Computed values

| Crystal | Space group | Theory | Remark | Maximum zone-center phonon frequency (no LO-TO splitting) [1/cm] |
|---|---|---|---|---|
| monoclinic Fe3CoNi6 | P2_1/m | PBEsol | without LO-TO splitting | 302 |
| monoclinic ZrNbNiP | P2_1/m | PET-OMat-S (machine-learned potential) | without LO-TO splitting | 373 |
| orthorhombic Cu3GeO4 | Pmn2_1 | PBEsol | without LO-TO splitting | 714 |
| monoclinic In3Se2S2 | C2/m | PBEsol | without LO-TO splitting | 224 |
| BaSc2S3 | P-3m1 | SevenNet-0 (machine-learned potential) | without LO-TO splitting | 271 |
| trigonal Ni2AgIn2 | P3m1 | PET-OMat-S (machine-learned potential) | without LO-TO splitting | 223 |
| HfTiSi4 | Pmma | PBEsol | without LO-TO splitting | 466 |
| tetragonal CaFeNiAs2 | I-4m2 | PET-OMat-S (machine-learned potential) | not the ground state; without LO-TO splitting | 266 |